Task: estimate the GGA-PBEsol result for Pb4CdSTe4 (space group R-3m) (+3% uniaxial strain along [1-100]).
Answer: E(ε) − E(0) 3.855 meV per atom and longitudinal stress in uniaxial tension (+) or compression (−) 1.330 GPa